First-principles data

Crystal  Space group  Method  Formation energy [eV/atom]
Ta2SiC  Immm  hybrid DFT (HSE06)  -0.25